We ran r2SCAN on In (I4/mmm) (+1.6% uniaxial strain along [110], other dimensions held) and found that its electron-phonon interaction constant lambda is 1.314 and its electron mean free path (EMFP) at room temperature is 6.594 nm. As measured, unstrained In (fct, I4/mmm) has an electron–phonon coupling constant of 0.834 (tunnelling spectroscopy). When TaTi2Mo3Al2 (C2) is calculated with PBEsol (remark: doubtful), the electron-phonon interaction constant lambda is 1.144 and the electron mean free path (EMFP) at room temperature is 1.227 nm. When LaRu (Pm-3m) is calculated with r2SCAN, the electron-phonon interaction constant lambda is 0.583 and the electron mean free path (EMFP) at room temperature is 4.836 nm. When NbWCN (Amm2) is calculated with r2SCAN, the electron-phonon interaction constant lambda is 0.098 and the electron mean free path (EMFP) at room temperature is 32.64 nm. When MoCu (P21/m) is calculated with PBEsol, the electron-phonon interaction constant lambda is 0.336 and the electron mean free path (EMFP) at room temperature is 8.351 nm. We ran r2SCAN on Nb3Au (Cmmm) and found that its electron-phonon interaction constant lambda is 0.523 and its electron mean free path (EMFP) at room temperature is 5.871 nm. When ScTiIr2 (Cmmm) (on the lattice of ScHfIr2) is calculated with PBEsol, the electron-phonon interaction constant lambda is 0.741 and the electron mean free path (EMFP) at room temperature is 5.421 nm. When Pt2Mo-type MoNi2 (Immm) is calculated with PBEsol, the electron-phonon interaction constant lambda is 0.360 and the electron mean free path (EMFP) at room temperature is 5.873 nm. We ran r2SCAN on IrAg3 (Pm-3m) and found that its electron-phonon interaction constant lambda is 0.262 and its electron mean free path (EMFP) at room temperature is 11.60 nm. We ran r2SCAN on Ti2Al (Immm) and found that its electron-phonon interaction constant lambda is 0.192 and its electron mean free path (EMFP) at room temperature is 8.892 nm. We ran r2SCAN on CaMgAl4 (F-43m) and found that its electron-phonon interaction constant lambda is 0.521 and its electron mean free path (EMFP) at room temperature is 9.241 nm. When LiAg (Fd-3m) is calculated with PBEsol, the electron-phonon interaction constant lambda is 0.292 and the electron mean free path (EMFP) at room temperature is 14.31 nm. We ran r2SCAN on Zr2NbC2 (C2/c) and found that its electron-phonon interaction constant lambda is 0.350 and its electron mean free path (EMFP) at room temperature is 6.883 nm. We ran PBEsol on Ag3Al (Pmm2) (on the lattice of Ag3In) (remark: doubtful: the cells may differ in a second way, such as a distortion that only some of them made, so their differences needn't come from the stated change) and found that its electron-phonon interaction constant lambda is 0.427 and its electron mean free path (EMFP) at room temperature is 12.44 nm. We ran PBEsol on ordered Hf0.25Ti0.75C (Cmmm) (on the lattice of NbTi3C4) and found that its electron-phonon interaction constant lambda is 0.193 and its electron mean free path (EMFP) at room temperature is 22.28 nm. We ran PBEsol on ReO3 (P4/mmm) and found that its electron-phonon interaction constant lambda is 0.200 and its electron mean free path (EMFP) at room temperature is 26.46 nm. When Lu2AlSi2 (Immm) is calculated with PBEsol, the electron-phonon interaction constant lambda is 0.355 and the electron mean free path (EMFP) at room temperature is 7.887 nm. We ran r2SCAN on Pt (+0.5% biaxial strain in the (110) plane) and found that its electron-phonon interaction constant lambda is 0.697 and its electron mean free path (EMFP) at room temperature is 5.039 nm. As measured, unstrained Pt (Fm-3m) has an electron–phonon coupling constant of 0.6 (empirical, from tunnelling, Tc and specific heat). We ran r2SCAN on V5Ir (Cmmm) and found that its electron-phonon interaction constant lambda is 0.337 and its electron mean free path (EMFP) at room temperature is 7.254 nm. When ordered Nb0.5Ta0.5Mo2 (Cmmm) is calculated with r2SCAN, the electron-phonon interaction constant lambda is 0.203 and the electron mean free path (EMFP) at room temperature is 22.13 nm. When Sr2TiAlO6 (Fm-3m) is calculated with r2SCAN, the electron-phonon interaction constant lambda is 0.158 and the electron mean free path (EMFP) at room temperature is 7.276 nm. We ran r2SCAN on Y2LuInO (P4/mmm) (remark: doubtful) and found that its electron-phonon interaction constant lambda is 0.657. When Nb3C2 (C2/m) is calculated with r2SCAN, the electron-phonon interaction constant lambda is 0.519 and the electron mean free path (EMFP) at room temperature is 3.989 nm. We ran r2SCAN on MgRuIrGe (F-43m) and found that its electron-phonon interaction constant lambda is 0.146 and its electron mean free path (EMFP) at room temperature is 29.34 nm. When TaVSn (Imma) (on the lattice of TaVAl) is calculated with PBEsol, the electron-phonon interaction constant lambda is 0.474 and the electron mean free path (EMFP) at room temperature is 2.892 nm. We ran PBEsol on RuNi2Cu (P-6m2) (-1.5% uniaxial strain along [1-100]) and found that its electron-phonon interaction constant lambda is 0.271 and its electron mean free path (EMFP) at room temperature is 8.054 nm. We ran r2SCAN on NbWB2 (Amm2) and found that its electron-phonon interaction constant lambda is 0.536 and its electron mean free path (EMFP) at room temperature is 7.718 nm. We ran r2SCAN on CoNi3Si8 (Pm-3m) (-1.5% uniaxial strain along [110]) and found that its electron-phonon interaction constant lambda is 0.157 and its electron mean free path (EMFP) at room temperature is 30.92 nm. We ran r2SCAN on NbMo (C2/m) and found that its electron-phonon interaction constant lambda is 0.326 and its electron mean free path (EMFP) at room temperature is 12.29 nm. We ran r2SCAN on TiZrMoIr (F-43m) (on the lattice of TiTaMoIr) and found that its electron-phonon interaction constant lambda is 0.680 and its electron mean free path (EMFP) at room temperature is 6.036 nm. When MgCuPdAu (Pmmm) (on the lattice of MgPtPdAu) is calculated with r2SCAN, the electron-phonon interaction constant lambda is 0.159 and the electron mean free path (EMFP) at room temperature is 28.15 nm. When ordered Zr0.25Ti0.75C (Pmmm) is calculated with r2SCAN, the electron-phonon interaction constant lambda is 0.224 and the electron mean free path (EMFP) at room temperature is 18.02 nm.